Calculated properties

K2LiPuCl5 [Cmc21]
functional: r2SCAN+U
volume per atom: 27.7 A^3/atom

TbAl2Si2 [P-3m1]
functional: DFT-r2SCAN
interband contribution to ε$_2$ at 3 eV: 18
interband contribution to ε$_2$ at 5 eV: 12

monoclinic C$_{16}$H$_{14}$IN$_5$ [P2$_1$, monoclinic]
functional: r2SCAN+rVV10
occupation n_2p per C atom: 2.8
occupied C 2p band centre relative to the VBM: -4.80 eV
occupation n_1s per H atom: 0.7
occupied H 1s band centre relative to the VBM: -5.67 eV
occupation n_2p per N atom: 3.3
occupied N 2p band centre relative to the VBM: -4.74 eV

orthorhombic LiCl·H$_2$O [Cmcm, orthorhombic]
functional: r2SCAN + SOC
spin-orbit-induced spin splitting in the valence band: 0.00 meV
valence-band spin-splitting constant: 0.00 eV Å
spin splitting Δ$_{CB}$: 0.00 meV
CB spin-splitting coefficient α: 0.00 eV Å

hexagonal NaC$_3$O$_3$N$_3$H$_3$Cl [P6$_3$/mmc, hexagonal]
functional: DFT-r2SCAN
electric field gradient (EFG) V$_{zz}$ at sodium nuclei: -0.173 ×10²¹ V/m²
asymmetry parameter of the electric field gradient at Na: 0.00
Na quadrupolar coupling constant C$_Q$ (absolute value): 0.436 MHz
maximum sodium nuclear quadrupole resonance (NQR) frequency: 0.218 MHz
electric field gradient (EFG) V$_{zz}$ at carbon nuclei: 2.73 ×10²¹ V/m²
asymmetry parameter of the electric field gradient at C: 0.48

C13H13N3O4 [Pc]
functional: r2SCAN+rVV10
occupation n_2p per C atom: 2.7
occupied C 2p band centre relative to the VBM: -5.00 eV
occupation n_1s per H atom: 0.6
occupied H 1s band centre relative to the VBM: -6.05 eV
occupation n_2p per O atom: 4.5
occupied O 2p band centre relative to the VBM: -3.27 eV

Ru7B3 [P63mc]
functional: DFT-r2SCAN
unscreened Drude plasma frequency ħω_p: 2.67 eV
smallest principal value of unscreened ħω_p: 2.47 eV
ħω of the lowest plasmon: 8.29 eV
plasmonic quality factor −ε$_1$/ε$_2$ at 633 nm: 0.59
solar absorptance α$_s$ (opaque): 30 %
visible light transmission (VLT) through a 10 nm film: 17 %

triclinic Nb-Rh-Ir compound Nb$_4$Rh$_5$Ir [P$\bar{1}$, triclinic]
functional: DFT-r2SCAN
unscreened Drude plasma frequency ħω_p: 3.79 eV
smallest principal value of unscreened ħω_p: 3.39 eV
ħω of the lowest plasmon: 10.08 eV
solar absorptance α$_s$ (opaque): 35 %
visible light transmission (VLT) through a 10 nm film: 13 %
energy width ΔE of the hyperbolic window: 0.00 eV